Within optB88-vdW, Y2Ir2In in Immm (+3% biaxial strain in the (100) plane) is found to have a DOS within ~0.2 eV of EF of 0.686 states/eV per atom.